formula, symmetry, method, remark, electronic density of states near the Fermi level (within about 0.4 eV) [states/eV per atom]
MnS2 (manganese disulphide), Pa-3, r²SCAN, "doubtful: the average over energy may be far from the value at the Fermi level itself, and can even change the other way", 0.185